First-principles data

Within HSE06 ΔSCF on r²SCAN+rVV10 geometries, an O atom (bonded to C, and to Ti of the surface) of intact adsorbed EtCOOH on hydroxylated (001) face of anatase-phase TiO₂ bearing 4.7 terminal OH groups per square nanometer (adsorbed at an areal density of 0.78/nm²) (remark: the real surface's full reconstruction is left out) is found to have a binding energy Eb of the oxygen 1s level with respect to the vacuum level of the surface without adsorbates (calibrated to one measured line) of 537.80 eV and a ΔEB(O 1s) relative to the substrate line of 2.05 eV.
Within HSE06-D3(BJ)//r²SCAN+rVV10, the reaction Fe* + 3 F* + Hhfac(g) → Fe vacancy + FeF2(hfac)(g) + HF(g) at a top Fe atom (originally bonded to 5 F) on fivefold-coordinated site on FeF₃(011̄2) (1.33 nm² surface cell) (remark: r2SCAN+rVV10 missed its lab check on which materials etch) is found to have a net reaction energy per atom removed of 3.55 eV.
The band of the bend of OH bonded to Hf and O (mixed with the torsion of OH bonded to Si; bend of OH bonded to Hf and Si; the lower in wavenumber of 2 such; 2 modes per cell) at the reacting site after the step O-HfCl3* + H2O2 → O-HfCl2(OOH)* + HCl (earlier: HfCl4 binds at O-H and loses Cl as HCl) on alpha-cristobalite SiO₂ (101) surface carrying 4.9 × 10¹⁴ single silanols/cm² (cell area 1.6 nm²) was studied in rev-vdW-DF2 (remark: not checked against measurements; the product may have lower forms; less sure, as it couples to atoms that were held), where its out-of-plane IR intensity per cell equals 0.7 km/mol.
magnesium and titanium co-doped AlN, hexagonal BN-like polymorph with planarity enforced, 16.7% and 16.7% of cation sites respectively (pinned to the wurtzite polymorph's (0001) surface mesh, biaxial in-plane strain of -2%, cation disorder from a single Al₃₂Mg₈Ti₈N₄₈ SQS) was studied in r²SCAN+rVV10, where its cell volume normalized per cation site equals 19.03 Å^3, its c-to-a ratio equals 1.444 and its mean biaxial stress (tension positive) equals -44.3 GPa.
Within RPBE//r²SCAN+rVV10, the reaction Zr* + 4 F* + 4 Sn(acac)2(g) → Zr vacancy + Zr(acac)4(g) + 4 SnF(acac)(g) at a top Zr atom (originally bonded to 6 F) on amorphous-phase ZrF₄ (1.39 nm² surface cell) (remark: r2SCAN+rVV10 missed its lab check on which materials etch; one site of one small amorphous model) is found to have a net reaction energy per atom removed of 1.05 eV.
Within DFT (r2SCAN), an In atom (bonded to 5 O at 2.07 to 2.39 Å) in amorphous In-Zn oxide (In:Zn = 2:1) (defect-free, quenched sample 5) (remark: such values missed their lab check, which had only other elements; a learned potential made the glass) is found to have a quadrupole coupling constant C_Q of ¹¹⁵In of 144 MHz and an electric field gradient asymmetry parameter of 0.31.
splitting of chemisorbed AlClI₂ into adsorbed AlClI and an iodine adatom on Al-terminated Ni₂Al₃(101̄1) was studied in r²SCAN+rVV10//rev-vdW-DF2 (remark: this method puts whole depositions too far uphill), where its reaction energy for separately adsorbed reactants and products equals -0.01 eV.
A freestanding [001]-oriented nanowire, 0.58 nm in diameter, of HfSi₂ (Cmcm, No. 63) (periodic Hf₂Si₄ cell of 6 atoms, current parallel to the wire, at 300 K) was studied in DFT (r2SCAN) (remark: not checked against measurements; its moments are unsure; another spin state competes), where its ballistic conductance at E − EF = -0.2 eV equals 2.93 G₀, its ballistic conductance at E − EF = -0.1 eV equals 2.09 G₀, its ballistic conductance at E − EF = +0.1 eV equals 2.71 G₀ and its ballistic conductance at E − EF = +0.2 eV equals 3.92 G₀.
Within r²SCAN molecular dynamics, the recoil ejection of As from the surface of initially clean GaAs(110) surface with Cl added to a coverage of 3.0 × 10¹⁴ cm⁻² (kick along the outward normal to the As atom, which has 2 As-Ga and 1 As-As bonds to the surface and lies 0.50 Å below the highest atom, 1.35 nm² cell at 0 K, one trajectory after a recoil of 6.337 eV) is found to have a force on As at 14.42 fs (positive back toward the surface) of 3.15 eV/Å, a force on As at 27.38 fs (positive back toward the surface) of 3.80 eV/Å, a force on As at 47.23 fs (positive back toward the surface) of 2.78 eV/Å, a force on As at 73.39 fs (positive back toward the surface) of 0.78 eV/Å, a force on As at 104.65 fs (positive back toward the surface) of 0.48 eV/Å and a force on As at 140.37 fs (positive back toward the surface) of 0.27 eV/Å.
An O atom (neighbours Ga at 1.89 Å (which has 4 O), Ga at 1.92 Å (4 O), Ga at 1.97 Å (5 O); 2.43 Å from the defect) at an O vacancy holding one H (charge +1; as H on metal; the missing O was bonded to 3 Ga; nearest metals Ga at 1.7 Å, Ga at 2.0 Å, Ga at 2.3 Å, Ga at 3.3 Å and In at 3.5 Å) in amorphous oxide of In and Ga in the atomic ratio 1:1 was studied in HSE06 ΔSCF on r²SCAN geometries (remark: not checked against measurements; a learned potential made the glass; without the cell's charged background, about 0.2 eV higher per unit of positive charge), where its O 1s BE shift vs. mean O BE of the defect-free film equals 1.06 eV.
an isolated Cu adatom on Au(111) under 1.5% biaxial tensile strain was studied in r²SCAN+rVV10 (remark: not checked against measurements), where its surface migration energy by the hopping mechanism, easiest direction equals 0.117 eV and its adatom–surface atom exchange barrier, Eex equals 0.702 eV.
Within optB86b-vdW on r²SCAN geometries, Ge_{Ta} in TaN (P6̄2m, No. 189) (lowest-energy inequivalent site, rich limits bounded by the elemental phases or spontaneous vacancy formation, competing compounds not considered) (remark: not checked against measurements; may not be converged with the cell's size) is found to have a solution energy of Ge under Ta-rich conditions, relative to bulk Ge of 3.42 eV and a solution energy of Ge under N-rich conditions, relative to bulk Ge of 0.74 eV.
Within HSE06 ΔSCF on r²SCAN geometries, an In atom (with a share of the trapped electrons; neighbours O at 2.08, 2.13 and 2.18 Å; nearest metal In at 2.92 Å; 1.67 Å from the defect) at an O vacancy (charge 0; the missing O was bonded to 4 In; nearest metals In at 1.7 Å, In at 2.1 Å, In at 2.1 Å, In at 2.3 Å and Ga at 3.3 Å) in amorphous In-Ga-Zn oxide (In:Ga:Zn = 3:2:1) (remark: not checked against measurements; a learned potential made the glass) is found to have an In 3d BE shift vs. mean In BE of the defect-free film of -0.38 eV.
Within r²SCAN ΔSCF on r²SCAN+rVV10 geometries, an O atom (in HO4Ru; bonded to Ru, and to Ge of the surface) of reacted RuO4 (turned into HO4Ru (with H from the slab, on Ge)) on (2×1)-reconstructed Ge(100) surface with one Ge–OH and one Ge–H per dimer, all Ge–OH on the same side of the row (adsorbed at an areal density of 0.78/nm²) (remark: not checked against measurements; other products may be lower) is found to have an O 1s XPS chemical shift referenced to the O atom bonded to Ru in the free RuO₄ molecule of -4.74 eV, an O 1s binding-energy shift excluding final-state relaxation, relative to O bound to Ru in gaseous RuO₄ of -2.73 eV and a final-state effect on the O 1s core-electron binding energy shift from O bonded to Ru in gaseous RuO₄ of -2.01 eV.
Al on Mg's site next to a vacancy of Mg in MgO (Fm-3m) (charge +1, spin 1, about C2v symmetry, nucleus: O with 6 Mg at 2.08 to 2.16 Å, 2.93 Å from the atom with the most spin, mean of 4 alike) was studied in r²SCAN on HSE06 geometries (remark: in a test radical the isotropic part was over 25% off the all-electron value), where its ¹⁷O hyperfine coupling (Axx + Ayy + Azz)/3 equals -2.06 MHz and its ¹⁷O anisotropic hfi parameter (A∥ − a)/2 equals -3.20 MHz.
The band of the antisymmetric deformation of CH3 bonded to Al and Rh (the lower in wavenumber of 2 such; one mode per cell) at the reacting site before the step Cl* + AlMe2* → AlMe2Cl (earlier: AlMe2Cl monomer dissociates at its bond to Cl) on bare Rh(111) (1.0 nm² cell) was studied in r²SCAN+rVV10 (remark: not checked against measurements), where its out-of-plane IR intensity per cell equals 0.0 km/mol.
The reaction Si-N + HCl → Si-Cl + H-N of one molecule with one Si-N bond in amorphous phase of Si₄O₅N₂ (one representative 1.73 Å bond, attacked Si coordinated by 2 O and 2 N, leaving N by 3 Si at 123° and 125° to that bond) was studied in r²SCAN on r²SCAN+rVV10 geometries (remark: the same calculation in r2SCAN+rVV10 missed its lab check on reaction energies; a learned potential made the glass; the attacked bond doesn't fully break), where its product-state energy with the free molecule plus empty glass as the zero of energy (negative = more stable) equals 0.66 eV.
the reaction SiHBr2* → SiBr2* + H* on Si-terminated HfSi(210) (axes b < c < a) was studied in harmonic transition-state theory on r²SCAN+rVV10//rev-vdW-DF2 (remark: the same calculation in rev-vdW-DF2 missed its lab check on barriers), where its log10 of the forward rate constant in s⁻¹ at 200 °C equals 4.7, its log10 of the forward rate constant in s⁻¹ at 300 °C equals 6.2, its log10 of the forward rate constant in s⁻¹ at 400 °C equals 7.3 and its log₁₀(k_−1/s⁻¹), reverse step, per site with θ = 1 for each reacting adsorbate, T = 300 °C equals 7.7.
An O atom (bonded to 1 In and 2 Ga; 2.94 Å from the defect) at an O vacancy holding one H (charge -1; as H on metal; the missing O was bonded to 1 In and 2 Ga; nearest metals Ga at 1.3 Å, Ga at 1.8 Å, In at 2.4 Å, Ga at 3.1 Å and Ga at 3.6 Å) in amorphous In-Ga oxide (In:Ga = 1:5) was studied in DFT (r2SCAN) (remark: not checked against measurements; a learned potential made the glass; the structure isn't a minimum in HSE06; it may ionize in a larger cell; metals trap two of the electrons, and in HSE06 such forms are almost never as stable as charge +1; without the cell's charged background, about 0.2 eV higher per unit of positive charge; with the core hole its sign may differ), where its initial-state chemical shift of the O 1s binding energy from its mean in the defect-free film equals -0.39 eV and its initial-state ΔBE(O 1s) vs. the same atom without the defect equals -0.06 eV.
Within DFT (r2SCAN), an O atom (of a hydroxyl; neighbours Ga at 1.88 Å (which has 4 O), Zn at 2.02 Å (4 O); H at 0.980 Å; 0.98 Å from the defect) at interstitial H (charge +1; as a hydroxyl; nearest metals Ga at 2.4 Å, Zn at 2.4 Å, Ga at 2.6 Å, Ga at 3.1 Å and Ga at 3.3 Å) in amorphous oxide of Ga and Zn in the atomic ratio 2:1 (remark: such values missed their lab check; a learned potential made the glass) is found to have an oxygen-17 quadrupolar coupling C_Q of -5.81 MHz and an electric field gradient asymmetry parameter of 0.88.
Within B3LYP-D4/C-PCM, the first transition state in the aqueous oxidation of the Si-Si bond of Si(OH)-Si at a corner of a ten-atom cage cut from silicon and capped with H, as on a (111) face (a cluster model of silicon) by H2O2 with HCl (3 further explicit waters, etchant at 1 mol/L, its parts already together, multistep oxidation; at this point: Si-O forms and H transfer) is found to have a length of the Si–Si bond to the leaving group of 2.365 angstrom, a modulus of the imaginary frequency ωi of 159 cm⁻¹, a bond-forming Si–O distance of 2.071 angstrom and a forming bond–leaving group bond angle of 82 °.
Within transition-state theory on r²SCAN+rVV10, the reaction Zn-O + H2O → Zn-OH + H-O of one molecule with one Zn-O bond in amorphous ZnSnO3 (at one 2.06 Å bond picked as typical, with the attacked Zn bonded to 5 O, and the leaving O to 2 Sn and 2 Zn at angles of 104°, 109° and 110° to the bond) (remark: not checked against measurements; a learned potential made the glass; other bonds change too; may be several orders of magnitude too high; the search is unsure in glasses with a metal; the highest of 2 saddles; the H passes by way of another atom; a higher saddle may lie on the way; no tunnelling or back reaction) is found to have a log10(k/s⁻¹) at 25 °C, with the molecule already next to the bond of 7.2.
Al(CH3CH(CH2)CH3)3 adsorbed on Al-terminated θ-CuAl2(001) precovered with 1.6 dmap per nm² (1.83 nm² cell, dmap: 1-dimethylamino-2-propoxide) was studied in rev-vdW-DF2 (remark: the layer rearranges into a higher form than its reference, and a lower one may exist; an adsorbed state may be short-lived; it may split as it lands), where its change in work function due to adsorption equals 0.79 eV.
Within hybrid DFT (HSE06), W_{Hf}-Al_{Hf} in ZrHfO₄ (Pc, No. 7) (polar orthorhombic phase, Hf and Zr in alternate (001) planes, charge -2, spin 3/2, about C1 symmetry, nucleus: Zr with 7 O at 2.05 to 2.29 Å, 3.42 Å from the atom with the most spin) (remark: not checked against measurements) is found to have a quadrupole interaction constant eQV_zz/h for zirconium-91 of -17.1 MHz and an asymmetry parameter η of 0.80.
Within optB86b-vdW on r²SCAN geometries, Be dissolved in IrSi (Pnma, No. 62) (chemical potentials bounded by the elemental phases or spontaneous vacancy formation, competing compounds not considered) (remark: the same calculation in r2SCAN missed its lab check) is found to have an equilibrium Ea for Si-vacancy-assisted diffusion from the ground-state site, Ir-rich of 2.86 eV and a Q (V_Si mechanism, equilibrium, Si-rich, from the most stable site) of 5.71 eV.
gaseous HfCl3(Me-amd) (name: trichloro(N,N'-dimethylacetamidinato)hafnium) was studied in binary-encounter-Bethe (BEB) theory on G0W0 levels//ωB97X-D3(BJ) (remark: not checked against measurements), where its total electron-impact ionization cross section at 70 eV equals 29.6 Å², its total electron-impact ionization cross section at 100 eV equals 28.6 Å², its total electron-impact ionization cross section at 200 eV equals 22.5 Å², its total electron-impact ionization cross section at 500 eV equals 13.1 Å² and its total electron-impact ionization cross section at 1000 eV equals 7.88 Å².
Within PBEsol on HSE06 geometries, Fᵢ-Ga_{In} in c-In₂O₃ (charge 0, spin 1/2, on the In site with 6 O at a mean 2.18 Å, about C1 symmetry, nucleus: F with 2 In at 2.11 to 2.14 Å and 1 O at 2.34 Å, part of the defect, 2.34 Å from the atom with the most spin) is found to have a Voronoi atomic spin population ρ of 0.070 electrons.
A surface O atom (bonded to 2 Al, and to Ti of the adsorbate; level with the adsorbate-free surface's top heavy atom; one of 3 alike) beside the adsorbed product of the step O-H* + (O)2TiCl2* → (O)3TiCl* + HCl (earlier: TiCl4 binds at O-H and loses Cl as HCl, then the grafted group loses Cl as HCl to another O-H) on hydroxylated α-Al2O3(0001), with 15.3 bridging OH per nm² (coverage 0.73 per nm²) was studied in PBEsol ΔSCF on r²SCAN+rVV10 geometries (remark: its lab check passed, but had no case like this; the product may have lower forms), where its binding energy Eb of the oxygen 1s level with respect to the vacuum level of the surface without adsorbates (calibrated to one measured line) equals 534.55 eV and its ΔEB(O 1s) relative to the substrate line equals 0.21 eV.
heavily doped InSb (F-43m) with 3.12% substitution of In by Ge ([Ge] = 4.5×10²⁰ cm⁻³) (regular array of uncharged dopant atoms, r2SCAN+rVV10-optimized cell of the undoped host, spin-orbit effects omitted) was studied in LAK on r²SCAN geometries (remark: not checked against measurements; the sampled k-points may miss some valleys), where its Fermi level referenced to the CBM in the charged, jellium-compensated undoped cell with as many conduction electrons equals 0.860 eV.
polar o-Hf₀.₅Zr₀.₅O₂ co-doped on the cation sublattice with Ba (6.25%) and Nb (12.5%) (stress-free, single Hf₁₃Zr₁₃Nb₄Ba₂O₆₄ special quasirandom structure, collective polarization reversal through the Pbcm intermediate with oxygen crossing the cation planes) was studied in DFT (PBEsol) (remark: not checked against measurements), where its switching barrier Eb equals 81.0 meV per formula unit, its total energy change on polarization reversal with the dopant configuration frozen equals 2.1 meV per formula unit and its switched charge density along c divided by two (Ps) equals 63.4 μC/cm².
Within DFT (r2SCAN), N on O's site in ZrSiO4 (I41/amd) (net spin 1 μB at charge +2 and 0 μB at charge +1, in a metastable form at charge +2) (remark: one charge is never the lowest (negative U); the same atoms are lower as another defect; the spin is unsure; such energies were too low in their lab check) is found to have a vertical emission energy for radiative capture of an electron by the defect in charge state +2 of 3.75 eV and a vertical absorption energy for exciting a valence band electron to the defect at charge +2 of 1.49 eV.
Within r²SCAN ΔSCF, a Zn atom (neighbours O at 1.90, 2.01 and 2.17 Å; H at 1.63 Å; nearest metal Zn at 2.62 Å; 1.63 Å from the defect) at an O vacancy holding two H (charge 0; as two H on metals; the missing O was bonded to 1 Ga and 3 Zn; nearest metals Ga at 1.6 Å, Zn at 2.1 Å, Zn at 2.2 Å, Zn at 3.0 Å and Zn at 3.5 Å) in amorphous Ga-Zn oxide (Ga:Zn = 1:5) (remark: not checked against measurements; a learned potential made the glass; includes a lasting rearrangement of the glass) is found to have a Zn 2p BE shift vs. mean Zn BE of the defect-free film of -0.10 eV.